Computed values

Within rVV10, a 2D sheet of PdTaF₆ (space group C2/m, #12) (2 layers) (remark: doubtful: the average over energy may be far from the value at the Fermi level itself, and can even change the other way) is found to have a DOS within ~0.2 eV of EF of 0.665 states/eV per atom.
The (110) facet of VTc (space group Pm-3m, #221) (4.2 Å film) was studied in HSE12s, where its DOS within ~0.2 eV of EF equals 0.596 states/eV per atom.
Within r2SCAN+rVV10, the (111) facet of Y₂Ni₆B (space group Fm-3m, #225) (17.8 Å film) (remark: doubtful: the average over energy may be far from the value at the Fermi level itself, and can even change the other way) is found to have a DOS within ~0.2 eV of EF of 0.510 states/eV per atom.
Ru₃Co₂Ni₂ (space group Cm, #8) was studied in r2SCAN, where its DOS within ~0.2 eV of EF equals 1.292 states/eV per atom, its spin polarization near EF equals -11.42 % and its largest single-site spin moment (m_max) equals 1.760 μB.
The (10-10) surface of Mg3Y3IrPt2 (space group P-62m) (18.9 Å film) was studied in r2SCAN+D3(BJ), where its DOS within ~0.2 eV of EF equals 0.657 states/eV per atom.
Within r2SCAN, a (10-10) film of Y2RhGa3 (about 14 Å thick (on the ordered crystal's own axes), with Pb for the outermost Ga) is found to have a DOS within ~0.2 eV of EF of 0.419 states/eV per atom.
Ni6Zn2Ge (space group P-62m) was studied in r2SCAN+rVV10, where its DOS within ~0.2 eV of EF equals 0.705 states/eV per atom.
Within vdW-DF3-opt1, Hf₂ZrRhAu₂Al₃ (space group Amm2, #38) is found to have a DOS within ~0.2 eV of EF of 0.525 states/eV per atom.
The (10-10) surface of Zr2Ga (space group P63/mmc) (12.5 Å film) was studied in HSE06, where its DOS within ~0.2 eV of EF equals 0.953 states/eV per atom.
The (100) facet of InGa₃ (space group I4/mmm, #139) (10.2 Å film) was studied in PBEsol (remark: doubtful), where its DOS within ~0.2 eV of EF equals 0.432 states/eV per atom.
The (100) surface of LaCu3P2 (space group C2/m) (19.8 Å film) was studied in HSE06, where its DOS within ~0.2 eV of EF equals 0.205 states/eV per atom.
The (110) surface of Nb6CP2 (space group C2/m) (9.5 Å film) was studied in HSE06, where its DOS within ~0.2 eV of EF equals 0.525 states/eV per atom.
Within PBEsol, the (100) surface of Fe8Sn (space group I4/mmm) (11.3 Å film) (remark: doubtful) is found to have a DOS within ~0.2 eV of EF of 1.014 states/eV per atom, a spin polarization near EF of 2.24 % and a largest single-site spin moment (m_max) of 2.878 μB.
Within rVV10, a 2D sheet of PtV₂Se₆ (space group C2/m, #12) (2 layers) is found to have a DOS within ~0.2 eV of EF of 0.388 states/eV per atom, a spin polarization near EF of 44.39 % and a largest single-site spin moment (m_max) of 1.157 μB.
The (11-20) facet of Sc₂ZrN₂ (space group R-3m, #166) (9.6 Å film) was studied in HSEsol, where its DOS within ~0.2 eV of EF equals 0.403 states/eV per atom.
Within BEEF-vdW, YTi₂Co₃ (space group P4/mmm, #123) is found to have a DOS within ~0.2 eV of EF of 0.903 states/eV per atom.
Within LDA, the (10-10) surface of PtAg5 (space group P-62m) (12.8 Å film) is found to have a DOS within ~0.2 eV of EF of 0.297 states/eV per atom.
Within r2SCAN+SOC, a 2D sheet of Mo₂ReSe₆ (space group Cm, #8) (1 layer) is found to have a DOS within ~0.2 eV of EF of 0.464 states/eV per atom.
Within PBEsol, MgYGe (space group I4/mmm, #139) is found to have a DOS within ~0.2 eV of EF of 0.346 states/eV per atom, a GH of 54.19 GPa, a Hill-averaged Young's modulus of 129.6 GPa, a C11 of 134.0 GPa, a C12 of 58.67 GPa and a C13 of 22.94 GPa.
The (110) facet of manganese aluminum (space group Pm-3m, #221) (18.5 Å film) was studied in HSE12s, where its DOS within ~0.2 eV of EF equals 0.256 states/eV per atom, its spin polarization near EF equals -45.57 % and its largest single-site spin moment (m_max) equals 4.325 μB.
Within r2SCAN, a (100) film of Sc2Ni6Si (about 8 Å thick (on the ordered crystal's own axes), with Pt for the outermost Ni) is found to have a DOS within ~0.2 eV of EF of 0.596 states/eV per atom.
The (100) surface of Co3B (space group Pnma) (5.1 Å film) was studied in PBEsol, where its DOS within ~0.2 eV of EF equals 1.037 states/eV per atom, its spin polarization near EF equals -60.65 % and its largest single-site spin moment (m_max) equals 1.602 μB.
Within OFR2, TiNbRu₂ (space group P4/mmm, #123) is found to have a DOS within ~0.2 eV of EF of 0.816 states/eV per atom.
LaHf₂Ir₂ (space group I4/mmm, #139) was studied in vdW-DF, where its DOS within ~0.2 eV of EF equals 0.834 states/eV per atom.
The (100) facet of YRu₂Ge₂ (space group I4/mmm, #139) (8.4 Å film) was studied in HSE06, where its DOS within ~0.2 eV of EF equals 0.539 states/eV per atom.
Within HSE06, the (110) facet of Ti₂WRu (space group P4/mmm, #123) (4.3 Å film) is found to have a DOS within ~0.2 eV of EF of 0.822 states/eV per atom.
Within r2SCAN, the (110) surface of W2PtPd3 (space group Pmm2) (9.0 Å film) is found to have a DOS within ~0.2 eV of EF of 0.551 states/eV per atom.
The (010) facet of Ta₂Mo₂C₃ (space group C2/m, #12) (4.6 Å film) was studied in r2SCAN+D3(BJ) (remark: doubtful), where its DOS within ~0.2 eV of EF equals 0.465 states/eV per atom.
Within HSE06, Mn₃P (space group Cmcm, #63) (remark: not the ground state) is found to have a DOS within ~0.2 eV of EF of 0.466 states/eV per atom, a spin polarization near EF of -38.38 % and a largest single-site spin moment (m_max) of 3.920 μB.
Within HSE06, the (010) facet of Ni₅Si (space group Pmmn, #59) (10.9 Å film) (remark: doubtful: the cells may be in different spin or electronic states, so their differences needn't come from the stated change) is found to have a DOS within ~0.2 eV of EF of 0.242 states/eV per atom, a spin polarization near EF of -3.15 % and a largest single-site spin moment (m_max) of 0.836 μB.
Within r2SCAN, the (10-10) facet of ZrCu₂Sn (space group P6₃/mmc, #194) (3.7 Å film) is found to have a DOS within ~0.2 eV of EF of 0.345 states/eV per atom.
The (11-20) facet of Ba₆NiCu (space group P-31c, #163) (7.6 Å film) was studied in BLYP, where its DOS within ~0.2 eV of EF equals 0.766 states/eV per atom.